## orthorhombic perovskite ZrPbO₃ (Pbam, No. 55), Zr vacancy (V_Zr)
hybrid DFT (HSE06) results
remark: The perfect crystal gains by a distortion that a defect or a carrier set off in another calculation, so it is probably unstable at 0 K, and these numbers are for the undistorted form
trap level Et − Ev (4+/2-): 0.66 eV
trap depth Ec − Et (4+/2-): 3.23 eV
trap level Et − Ev (2-/4-): 0.80 eV
trap depth Ec − Et (2-/4-): 3.09 eV

## 4H-SiC, vanadium replacing Si next to P replacing Si
hybrid DFT (HSE06) results
remark: at or just beyond a band edge in HSE06
trap level Et − Ev (0/1-): 3.22 eV
trap depth Ec − Et (0/1-): -0.08 eV

## MgCuP (Pnma), Al on Mg's site
hybrid DFT (HSE06) results
remark: further charges may be stable
trap level Et − Ev (1+/0): 0.49 eV
trap depth Ec − Et (1+/0): 0.00 eV

## tetragonal MgSrSbF (P4/nmm, No. 129), Li replacing Mg (Li_Mg)
hybrid DFT (HSE06) results
trap level Et − Ev (0/1-): 0.03 eV
trap depth Ec − Et (0/1-): 1.65 eV

## monoclinic La₂SiO₅ (P2₁/c, No. 14), N replacing O (N_O), atomic position 4e: 0.29, 0.07, 0.37
r2SCAN with HSE06 band edges results
trap level Et − Ev (0/1-): 2.04 eV
trap depth Ec − Et (0/1-): 4.20 eV

## rhombohedral TiSrO₃ (R-3c, No. 167), O vacancy (V_O)
DD-RSH-CAM results
remark: further charges may be stable; By its imaginary polar vibration the perfect crystal would distort at 0 K, and these numbers are for the undistorted form
trap level Et − Ev (2+/1+): 4.33 eV
trap depth Ec − Et (2+/1+): 0.00 eV
trap level Et − Ev (1+/0): 4.33 eV
trap depth Ec − Et (1+/0): 0.00 eV

## orthorhombic Li₂GeO₃ (Cmc2₁, No. 36), N replacing O (N_O), 4a (0, 0.37, 0.86)
hybrid DFT (HSE06) results
remark: further charges may be stable
trap level Et − Ev (0/1-): 2.39 eV
trap depth Ec − Et (0/1-): 3.28 eV

## half-Heusler PtTiGe, Al replacing Ge (Al_Ge)
r2SCAN with HSE06 band edges results
trap level Et − Ev (0/1-): 0.04 eV
trap depth Ec − Et (0/1-): 1.58 eV

## orthorhombic Bi₂ZnBa₂ (Ibam, No. 72), La replacing Ba (La_Ba)
r2SCAN+rVV10 with HSE06 band edges results
trap level Et − Ev (1+/0): 0.53 eV
trap depth Ec − Et (1+/0): 0.02 eV

## monoclinic SnBiAgTe₃ (P2₁/m, No. 11), Te vacancy (V_Te), atomic position 2e: 0.73, 0.25, 0.98
hybrid DFT (HSE06) results
remark: further charges may be stable; By its imaginary polar vibration the perfect crystal would distort at 0 K, and these numbers are for the undistorted form
trap level Et − Ev (2+/0): 0.64 eV
trap depth Ec − Et (2+/0): 0.25 eV

## rhombohedral MoTeO₆ (R-3, No. 148), O self-interstitial (Oᵢ)
hybrid DFT (HSE06) results
trap level Et − Ev (1+/0): 2.20 eV
trap depth Ec − Et (1+/0): 0.67 eV

## monoclinic SnBiBS₄ (P2₁, No. 4), Bi-on-Sn antisite (Bi_Sn)
r2SCAN+rVV10 with HSE06 band edges results
remark: further charges may be stable
trap level Et − Ev (1+/1-): 1.54 eV
trap depth Ec − Et (1+/1-): 0.51 eV

## tetragonal AlInP₂ (I-42d, No. 122), Mg replacing Al (Mg_Al)
r2SCAN with HSE06 band edges results
trap level Et − Ev (0/1-): 0.15 eV
trap depth Ec − Et (0/1-): 2.20 eV

## m-HfO₂, Li-C pair (Liᵢ–C_O)
DFT (r2SCAN) results
remark: the host may rearrange around C_O–Li_i(+7); C_O–Li_i(+7) may not be converged; C_O–Li_i(+5) may not be converged
trap level Et − Ev (7+/5+): 1.04 eV

## α-P3N5 (C2/c), interstitial H
hybrid DFT (HSE06) results
trap level Et − Ev (1+/1-): 2.60 eV
trap depth Ec − Et (1+/1-): 2.45 eV

## orthorhombic BiYO₃ (Pnma, No. 62), O vacancy (V_O), 8d site (0.18, 0.57, 0.66)
r2SCAN with HSE06 band edges results
remark: further charges may be stable
trap level Et − Ev (2+/0): 2.01 eV
trap depth Ec − Et (2+/0): 1.93 eV